compound  symmetry  functional  electronic density of states at the Fermi level N(EF) [per eV per atom]
InCu5Ca  I-4m2  r²SCAN  0.35